DFT results

Calculations on tetragonal La₂FeO₄ in I4/mmm with HSE06 (remark: doubtful: the run may have ended in a false, metastable or unconverged electronic or spin state) yield a highest spin magnetic moment among all atomic sites of 1.874 Bohr magnetons.
With r2SCAN, we obtain for the (100) surface of CaMnOS in Cmc21 (3.7 Å film) (remark: not the ground state) a highest spin magnetic moment among all atomic sites of 3.968 Bohr magnetons.
With HSE06, we obtain for a neutral H-site vacancy (site 1 of 2) in alpha-CaB₂H₈ in Fddd (cell size N_atoms = 44) (remark: doubtful: two programs disagree under PBEsol) a highest spin magnetic moment among all atomic sites of 0.326 Bohr magnetons.
With r2SCAN, we obtain for rhombohedral MnIn₂HfO₆ in R3 a highest spin magnetic moment among all atomic sites of 4.534 Bohr magnetons.